First-principles data

When the Σ3 (112)[1-10] symmetric tilt grain boundary (coherent twin) in bcc Mo is calculated with r²SCAN (remark: this method missed its lab check), the EGB is 0.627 J/m^2 and the interfacial excess volume per unit area is 0.07 angstrom.

We ran RPBE on the 34.3°[110] (-6 6 5)/(1 -1 -3) ATGB in fcc Cu (remark: not checked against measurements; may depend on the cell's size) and found that its EGB is 0.64 J/m^2.

When the Σ51 (117)[1-10] symmetric tilt grain boundary in diamond-cubic Si is calculated with GGA-PBEsol (remark: not checked against measurements; may depend on the cell's size), the EGB is 0.525 J/m^2.

We ran RPBE on the Σ3 [1-10] (11-1)/(-1-15) ATGB in rocksalt ZrN (remark: not checked against measurements; a lower structure may exist) and found that its EGB is 1.861 J/m^2.

When the Σ = 17 symmetrical [001] tilt boundary on the (530) plane in f.c.c. iridium is calculated with GGA-PBEsol (remark: the same calculation in r2SCAN missed its lab check), the EGB is 2.084 J/m^2.

When the (41-54) twin boundary in Mg-type Ru is calculated with RPBE (remark: the same calculation in r2SCAN missed its lab check), the EGB is 1.978 J/m^2.

We ran GGA-PBEsol on the Σ11 (441)/(-2-25)[1-10] asymmetric tilt grain boundary in fcc Rh (remark: the same calculation in r2SCAN missed its lab check; a lower structure may exist; may depend on the cell's size) and found that its EGB is 1.301 J/m^2.

When the asymmetric 48.2° grain boundary (5 -7 1)/(-1 -1 1) (Σ15) in fluorite CoSi2 is calculated with RPBE (remark: not checked against measurements), the EGB is 0.93 J/m^2.

We ran GGA-PBEsol on the symmetric Σ13 (320) [001] tilt boundary in face-centered cubic silver (remark: the same calculation in r2SCAN missed its lab check) and found that its EGB is 0.585 J/m^2.

When the FCC Au grain boundary (Σ9, asymmetric tilt, axis [1-10], planes (771)/(-5-57)) is calculated with GGA-PBEsol (remark: the same calculation in r2SCAN missed its lab check; a lower structure may exist; may depend on the cell's size), the EGB is 0.461 J/m^2.

When the Σ3 (110)/(114)[1-10] asymmetric tilt grain boundary in CsCl-type RhAl is calculated with r²SCAN (remark: not checked against measurements), the EGB is 1.448 J/m^2 and the interfacial excess volume per unit area is 0.42 angstrom.

We ran GGA-PBEsol on the Σ43 (335)[1-10] symmetric tilt grain boundary in diamond-cubic C (remark: not checked against measurements) and found that its EGB is 2.081 J/m^2.

We ran r²SCAN on the asymmetric 68° (1 -3 10)/(1 -1 -6) bicrystal boundary in Ru2Al3 (Os2Al3 prototype) (remark: not checked against measurements; a lower structure may exist) and found that its EGB is 1.67 J/m^2.

When the Σ11 (7 7 10)/(1 1 14)[1-10] asymmetric tilt grain boundary in bcc Ta is calculated with r²SCAN (remark: this method missed its lab check; a lower structure may exist; may depend on the cell's size), the EGB is 1.374 J/m^2 and the interfacial excess volume per unit area is 0.20 angstrom.

We ran RPBE on the Σ97 (940)[001] symmetric tilt grain boundary in fcc Al (remark: the same calculation in r2SCAN missed its lab check) and found that its EGB is 0.528 J/m^2.

We ran r²SCAN on the Σ31 (651)[-111] symmetric tilt grain boundary in bcc Nb (remark: this method missed its lab check; may depend on the cell's size) and found that its EGB is 0.813 J/m^2 and its interfacial excess volume per unit area is 0.08 angstrom.

When the Σ5 (310)[001] symmetric tilt grain boundary in bcc W is calculated with r²SCAN (remark: this method missed its lab check), the EGB is 2.387 J/m^2 and the interfacial excess volume per unit area is 0.31 angstrom.

We ran RPBE on the Σ5 (210)[001] symmetric tilt grain boundary in rock-salt TiN (remark: not checked against measurements) and found that its EGB is 1.374 J/m^2.

We ran GGA-PBEsol on the Σ3 (111)[1-10] symmetric tilt grain boundary in CsCl-type RuAl (remark: not checked against measurements) and found that its EGB is 1.539 J/m^2.

When the Σ3 (11-1)/(-1-15)[1-10] asymmetric tilt grain boundary in rock-salt TaC is calculated with r²SCAN (remark: not checked against measurements), the EGB is 2.075 J/m^2 and the interfacial excess volume per unit area is 0.35 angstrom.

We ran r²SCAN on a (11-28) twin boundary in TaN with the WC structure (remark: not checked against measurements) and found that its EGB is 2.765 J/m^2 and its grain boundary excess volume per unit area is 0.35 angstrom.

We ran RPBE on the (103) twin boundary in C54 TiSi2 (a < b < c) (remark: not checked against measurements) and found that its EGB is 0.697 J/m^2.

When the Σ83 (119)[1-10] symmetric tilt grain boundary in rock-salt HfN is calculated with GGA-PBEsol (remark: not checked against measurements; may depend on the cell's size), the EGB is 2.246 J/m^2.

We ran GGA-PBEsol on the (332)[1-10] symmetric tilt grain boundary in C11b MoSi2 (remark: not checked against measurements) and found that its EGB is 1.829 J/m^2.